DFT results

When Sr on Hf's site next to Sr on Hf's site in HfO2 in Pca21 (in its lowest form at each charge) is calculated with HSE06 (remark: the supercell may bias an open shell's anisotropy; not checked against measurements), the change in formation energy at a hydrostatic volume change of -1.5% (charge 0) is 573 meV, the change in formation energy at a hydrostatic volume change of +1.5% (charge 0) is -564 meV, the change in formation energy at -2% biaxial strain in the (001) plane (charge 0) is 870 meV, the change in formation energy at +2% biaxial strain in the (001) plane (charge 0) is -891 meV, the change in formation energy at -1% strain under uniaxial stress along [100] (charge 0) is 93 meV and the change in formation energy at +1% strain under uniaxial stress along [100] (charge 0) is -99 meV.

We ran r2SCAN+rVV10//rev-vdW-DF2 on the reaction Rh(C2H4)2(Cp)* → Rh(C2H4)(Cp)* + C2H4* on Rh(211) precovered with 7.9 NH per nm² (periodic surface cell of 1.78 square nanometres) (remark: the same calculation in rev-vdW-DF2 missed its lab check on clean surfaces' barriers; the layer rearranges into a higher form than its reference, and a lower one may exist; the slab's lower magnetic state isn't used) and found that its activation barrier from the adsorbed reactant is 0.61 eV.

We ran r2SCAN on HSE06 geometries on Ru$_{Zr}$ in monoclinic ZrO$_2$ (charge +2, spin 1, about C1 symmetry, nucleus: O with 1 Ru at 1.90 Å and 2 Zr at 2.21 to 2.22 Å, 1.9 Å from the atom with the most spin) (remark: the ground state is unsure; in a test radical the isotropic part was over 25% off the all-electron value) and found that its isotropic ¹⁷O hyperfine coupling a is -13.4 MHz and its axial ¹⁷O hyperfine coupling b (A∥ = a + 2b) is -12.6 MHz.

We ran r²SCAN on an O atom (bonded to 1 In and 3 Zn; 1.66 Å from the defect) at interstitial H (charge -1; as a hydroxyl; nearest metals Zn at 2.4 Å, Zn at 2.4 Å, Zn at 2.7 Å, Zn at 2.7 Å and Zn at 3.0 Å) in amorphous In-Zn mixed oxide with a molar In-to-Zn ratio of 1:5 (remark: not checked against measurements; a learned potential made the glass; it may ionize in a larger cell; metals trap two of the electrons, and in HSE06 such forms are almost never as stable as charge +1; includes a lasting rearrangement of the glass; without the cell's charged background, about 0.2 eV higher per unit of positive charge; with the core hole its sign may differ) and found that its initial-state O 1s binding-energy shift (relative to its element's mean in the defect-free film) is -0.04 eV and its initial-state O 1s binding-energy shift (relative to the same atom without the defect) is 0.00 eV.

When a surface Si atom (bonded to H and 3 Si, and to Ni of the adsorbate; 0.2 Å below the adsorbate-free surface's top heavy atom) beside the adsorbed product of the step Si-H* + Ni(iPr-amd)2 → Si-Ni(iPr-amd)* + HiPr-amd (iPr-amd = N,N'-diisopropylacetamidinato) on H–Si(100)(2×1) with one Si–H bond per dimer atom (coverage = 0.85/nm2) is calculated with r2SCAN on r2SCAN+rVV10 geometries (remark: the product may have lower forms), the Bader charge of Si (ground state) is 0.29 e and the Bader charge of Si (with the core hole, counting its charge) is -0.90 e.

When F_i at the Ga-terminated core of the 90° Shockley partial in GaAs in #216 (Burgers vector 1/6⟨112⟩, line along ⟨110⟩, glide plane (111), core structure: glide set, with the double-period reconstruction, one defect per 16.0 Å of line) is calculated with r²SCAN, the distance from F to its nearest atom (in the bulk, charge -1) is 2.30 Å and the Löwdin charge of F (in the bulk, charge -1) is -0.52 e.

When substitutional As on the N site at a perfect basal ⟨a⟩ screw dislocation in GaN in #186 (Burgers vector 1/3⟨11-20⟩, line along ⟨11-20⟩, core structure: shuffle set, in the middle of a six-membered ring, one defect per 12.7 Å of line) is calculated with dielectric-dependent r2SCAN hybrid on r2SCAN geometries (remark: the same calculation in r2SCAN missed its lab check in Si), the binding energy to the dislocation (positive if they attract, charge 0) is 1.33 eV.

When an O$_{N}$-H$_{i}$ pair in h-BN (at the measured lattice, charge +1, spin 1/2, about Cs symmetry, nucleus: B with 3 N at 1.44 to 1.46 Å, 2.35 Å from the atom with the most spin, mean of 2 alike) is calculated with HSE06, the quadrupole coupling eQVzz/h of ¹¹B is 3.71 MHz, the field-gradient asymmetry η is 0.16, the net spin on the atom (in its Voronoi cell) is 0.004 electrons, the net s spin on the atom (in its PAW sphere) is -0.001 electrons and the net p spin on the atom (in its PAW sphere) is 0.001 electrons.

When vacancy-mediated migration of Ir in NbN in #187 (substituting for Nb, as a complex with a vacant Nb site) is calculated with PBEsol on r2SCAN geometries (remark: the same calculation in r2SCAN missed its lab check), the activation energy of diffusion at a fixed vacancy concentration is 2.11 eV.

We ran harmonic transition-state theory on rev-vdW-DF2 on the reaction SiCl3OC(CH3)(CHC(CH3)(O))* → SiCl2OC(CH3)(CHC(CH3)(O))* + Cl* on Sc/Si-terminated ScSi(010) (axes c < a < b) (remark: this method missed its lab check on barriers; it probably has a faster way to split) and found that its log10 of the backward rate constant in s⁻¹ (300 °C, per site at unit coverages) is -9.0 and its log10 of the reaction probability per collision from the gas (300 °C) is 0.0.

When the first intermediate on the reaction path for Si–Ge cleavage by OH⁻(aq) in SiGe modeled as the Si(GeH$_3$)(OH)$_2$-GeH$_3$ cluster (4 further explicit waters, etchant at 1 mol/L, associative path; at this point: adduct) is calculated with ωB97M-V/SMD//B3LYP-D4, the Si-Ge Wiberg bond order (bond to the leaving group) is 0.67, the intrinsic atomic orbital charge on the central Si is 1.32 e and the intrinsic atomic orbital charge on the leaving Ge is -0.06 e.

We ran r2SCAN+rVV10 on an unsupported 6-cation-layer ZrO$_2$ (101) slab cleaved from the tetragonal P42/nmc phase (planes indexed in a 3.6 Å × 3.6 Å × 5.2 Å cell, no surface passivation, 2 substitutional In (Zr site, top cation layer) and 1 vacant O site per 45 Å² cell) (remark: this method missed its lab check; the doped film is only metastable with the dopants in the middle; includes a rearrangement of a face with the dopants in the middle) and found that its segregation energy from the film's middle (negative if favorable) is -0.578 eV per In.

We ran r²SCAN on I hopping between interstitial positions in TiAl$_3$ in #139 (I sits on an Al site and kicks that Al out at equilibrium, highest saddle for migration in the (001) plane, coordination 5 Al, 3 Ti, off-site Al host atoms) and found that its shortest I-Al distance is 2.51 Å, its shortest I-Ti distance is 2.73 Å and its distance of I from the nearest ideal Al site (a vacated one) is 1.56 Å.

We ran LAK on r2SCAN geometries on an O atom (bonded to 3 In and 1 Zn; 3.64 Å from the defect) at an O vacancy (charge +2; the missing O was bonded to 3 In and 1 Zn; nearest metals In at 2.2 Å, Zn at 2.4 Å, In at 2.4 Å, In at 2.5 Å and Zn at 2.8 Å) in a-In–Ga–Zn–O with cation ratio In:Ga:Zn = 2:1:3 (remark: such values missed their lab check; a learned potential made the glass) and found that its quadrupole coupling C_Q of ¹⁷O is 2.71 MHz.

When Pt$_{Ga}$ in GaP (under the most favourable growth conditions for the dopant, Δμ_Pt = -1.09 eV and Δμ_Ga = -0.41 eV relative to the elemental phases) is calculated with r2SCAN with HSE06 band edges (remark: not checked against measurements), the formation energy with Fermi level at valence band top (charge +1) is 1.90 eV, the formation energy with Fermi level at valence band top (charge 0) is 2.46 eV, the formation energy with Fermi level at valence band top (charge -1) is 3.36 eV, the formation energy with Fermi level at valence band top (charge -2) is 4.97 eV, the formation energy with Fermi level at valence band top (charge -3) is 7.18 eV and the formation energy with Fermi level in mid gap is 2.23 eV.

We ran r2SCAN with a full core hole on an O atom (neighbours Ga at 1.83 Å (which has 4 O), Ga at 1.95 Å (5 O), In at 2.07 Å (4 O); 2.74 Å from the defect) at an O vacancy (charge +2; the missing O was bonded to 1 In and 2 Ga; nearest metals Ga at 2.2 Å, Ga at 2.4 Å, Ga at 2.8 Å, Ga at 2.8 Å and In at 2.9 Å) in amorphous In-Ga mixed oxide with a molar In-to-Ga ratio of 1:5 (smeared by 1 eV, energy axis anchored to the peak position measured for ZnO) (remark: such values missed their lab check; a learned potential made the glass) and found that its onset of the O K-edge absorption (where the cross-section reaches 0.25 Mb) is 532.45 eV, its centroid of the O K-edge absorption (over 528 to 548 eV) is 538.69 eV, its peak energy of the O K-edge absorption (1st of 5 peaks) is 533.9 eV, its peak energy of the O K-edge absorption (2nd of 5 peaks) is 536.0 eV, its peak energy of the O K-edge absorption (3rd of 5 peaks) is 538.8 eV and its peak energy of the O K-edge absorption (4th of 5 peaks) is 542.2 eV.